DFT results

[rev-vdW-DF2] splitting of Co(CO)₃(NO)* into Co(CO)₂(NO)* + CO* on the mixed cobalt/silicon-terminated CoSi₂(110) surface (remark: this method puts whole depositions too far uphill; a bond is so stretched that an adsorbate may be little more than its pieces; a ligand is bound by another atom than usual): reaction energy (each species adsorbed separately) = -0.66 eV
[PBEsol on r²SCAN geometries] excess Rh atom in non-crystalline Al₃O₃N, q = +3, E_F = E_g/2 above the VBM, average of the lowest-energy sites of all cells (remark: not checked against measurements; a learned potential made the glass; the glass settled further in some cells): solution energy (against bulk Rh) = 4.99 eV, solution energy (against a free Rh atom) = -1.68 eV